Calculated properties

crystal & case & theory & remark & result \\
\hline
chlorinated monoclinic HfO2(-111), with 9.2 Cl per nm² & ligand transfer Cl* + BBr3 → Br* + BClBr2, which hands Br to a top Hf atom (originally bonded to 4 O and 3 Cl), 1.31 nm² cell & RPBE//r2SCAN+rVV10 & r2SCAN+rVV10 missed its lab check on barriers; a lower path may exist; includes the strain of a crowded layer & activation barrier (from the adsorbed state) 1.63 eV; transition-state energy (relative to the separated reactants) 1.86 eV; overall barrier (largest rise from any state to a later one, desorption included) 1.86 eV \\
OH-terminated α-cristobalite SiO2(101), 4.9 single SiOH/nm² & reaction O-GaEt2* + H2O → O-GaEt(OH)* + C2H6 (co-reactant's ligand exchange; following O-H* + GaEt3 → O-GaEt2* + C2H6; the grafted Ga is bonded to one O and one OH of the surface), 1.63 nm² supercell & r2SCAN+rVV10 & this method missed its lab check on barriers & activation barrier (from the adsorbed state) 1.14 eV; transition-state energy (relative to the separated reactants) 0.22 eV; reverse barrier (from the adsorbed products) 1.12 eV \\
fluorinated (111)-oriented slab of bixbyite In2O3 with 3.4 × 10¹⁴ fluorine atoms per cm² & ligand transfer F* + HCl → Cl* + HF, which hands Cl to a top In atom (originally bonded to 3 O and 3 F), 1.78 nm² supercell & r2SCAN+rVV10 & this method missed its lab check on barriers; a barrierless path may exist & activation barrier (from the adsorbed state) 0.31 eV; transition-state energy (relative to the separated reactants) 0.09 eV; reverse barrier (from the adsorbed products) 1.58 eV; overall barrier (largest rise from any state to a later one, desorption included) 1.10 eV \\
a-Si3N4 with 4.3 NH2/nm² and 4.3 NH/nm² & reaction NH2* + Hacac → acac* + NH3 (Hacac = acetylacetone (enol)), surface cell area 1.16 nm² & r2SCAN+rVV10 & this method missed its lab check on barriers; a higher saddle may lie on the way; its edge-sharing tetrahedra may be unusually reactive; one patch of a glass that a learned potential made; the slab has a lower form & activation barrier (from the adsorbed state) 0.81 eV; transition-state energy (relative to the separated reactants) 0.10 eV \\
bare TiN(100) & reaction [C2H5O]* + MoOCl4 → Cl* + [C2H5O]MoOCl3 at a full inhibitor layer of ethanol (bound by EtOH → C2H5O* + ½ H2; 6.7 per nm²), 1.78 nm² cell & r2SCAN+rVV10 & not checked against measurements; from a constrained structure, not a true saddle; the adsorbed precursor is ionized, so this holds only at about one per cell & activation barrier (from the adsorbed state) 1.89 eV \\
W(110) with 0.9 F/nm² on the terrace & etch step *WF3 + *F → WF4(g) (the W is an adatom, and takes F from the terrace), 1.13 nm² supercell & RPBE//r2SCAN+rVV10 & not checked against measurements & activation barrier 1.02 eV; reverse barrier (from the adsorbed products) 0.74 eV \\
hydroxylated m-ZrO2(-111) with 4.5 bridging OH/nm² & reaction O-H* + MoOF4 → O-MoOF3* + HF, surface cell area 1.33 nm² & rev-vdW-DF2//r2SCAN+rVV10 & r2SCAN+rVV10 missed its lab check on barriers; a lower path may exist; includes a rearrangement of the surface & activation barrier (from the adsorbed state) 0.75 eV \\
Si0.5Ge0.5(100)-(2×1), with one F on each dimer atom & etch step (*Ge)2(*SiF)GeF + H(g) → (*Ge)2GeHF + *SiF• (H• breaking the Ge-Si dimer bond, from the Ge side), 1.22 nm² cell & r2SCAN+rVV10 & this method missed its lab check on barriers; no saddle was found; one random arrangement of the alloy; semilocal DFT tends to lower or remove radicals' barriers & activation barrier (from the start of the path) 0.00 eV \\
Cl-covered Ge(111) & reaction AsH3(g) + Cl* → AsH2* + HCl(g) (exchange with a surface group; the two bonds swap partners) at a surface Ge atom, 1.25 nm² cell & RPBE//r2SCAN+rVV10 & not checked against measurements & activation barrier (from the adsorbed state) 2.39 eV; transition-state energy (relative to the separated reactants) 2.45 eV; reverse barrier (from the adsorbed products) 2.34 eV; overall barrier (largest rise from any state to a later one, desorption included) 2.45 eV \\
Si(111), with one H on each top Si atom & etch step (*Si)3SiH + H2O(g) + H2O(g) → (*Si)2SiH(OH) + *SiH + H2O(g) (H2O breaking the Si-Si back bond, with a second H2O as the proton's relay), 1.15 nm² cell & HSE06-D3(BJ)//r2SCAN+rVV10 & r2SCAN+rVV10 missed its lab check on barriers & activation barrier (from the adsorbed state) 2.39 eV; transition-state energy (relative to the separated reactants) 1.93 eV; reverse barrier (from the adsorbed products) 2.07 eV \\
bare Mo(110) & reaction RuCp2 → C10H9Ru* + H* (by C-H scission; RuCp2 = bis(cyclopentadienyl)ruthenium), 1.12 nm² cell & optB88-vdW//r2SCAN+rVV10 & r2SCAN+rVV10 missed its lab check on barriers; crowded by its periodic images; the adsorbed molecule has a nearly broken bond & activation barrier (from the adsorbed state) 0.76 eV \\
(0001) surface of fluorinated α-Al2O3, 15.3 F atoms/nm² & ligand transfer F* + HI → I* + HF, which hands I to a top Al atom (originally bonded to 3 O and 3 F), 1.37 nm² supercell & HSE06-D3(BJ)//r2SCAN+rVV10 & r2SCAN+rVV10 missed its lab check on barriers; a lower path may exist & activation barrier (from the adsorbed state) 3.54 eV; transition-state energy (relative to the separated reactants) 3.30 eV; reverse barrier (from an intermediate) 1.94 eV; overall barrier (largest rise from any state to a later one, desorption included) 3.54 eV \\
H-covered 4H-SiC(000-1) with bilayer steps, apart from the reacting sites & reaction H2O(g) → OH* + H* (dissociative adsorption; OH goes to the Si atom and H to the C atom) at an atom of a step's edge and a top atom bonded to it (bare Si and bare C), 2.62 nm² supercell & RPBE//r2SCAN+rVV10 & r2SCAN+rVV10 missed its lab check on barriers & activation barrier (from the adsorbed state) 0.06 eV; transition-state energy (relative to the separated reactants) -0.25 eV; reverse barrier 2.86 eV \\
amorphous SiO2 (OH/Si = 1/6, modeled as Si36O75H6) & reaction Si-O + HF → Si-F + H-O of one molecule with one Si-O bond, one scissile bond of 1.64 Å selected for a low-lying transition state, with 4 O around the target Si and 2 Si around the leaving O, whose other bond is at 120° to it & r2SCAN on r2SCAN+rVV10 geometries & barely checked against measurements; the glass is a bond-switching model; probably about 0.2 eV too low, to judge by coupled cluster on molecules & activation barrier (from the molecule's lowest state beside the bond) 1.03 eV \\
amorphous Al2SiO5 & reaction Al-O + H2O → Al-OH + H-O of one molecule with one Al-O bond, at one 1.87 Å bond picked as typical, with the attacked Al bonded to 5 O, and the leaving O to 4 Al at angles of 84°, 123° and 138° to the bond & r2SCAN+rVV10 & barely checked against measurements; a learned potential made the glass; other bonds change too; probably about 0.2 eV too low, to judge by coupled cluster on molecules; the search is unsure in glasses with a metal; the highest of 2 saddles; includes the molecule's move from another atom, where it may react more easily & activation barrier (from the molecule's lowest state beside the bond) 2.17 eV \\
clean Cu(111) & reaction [C4H8S]H* + RuO4 → [C4H8S]ORuO2(OH)* at a full inhibitor layer of butanethiol (bound by BuSH → C4H9S* + ½ H2; 6.1 per nm²), surface cell area 1.48 nm² & optB88-vdW//r2SCAN+rVV10 & not checked against measurements; an unconfirmed saddle; the adsorbed precursor is ionized, so this holds only at about one per cell & activation barrier (from the adsorbed state) 1.32 eV \\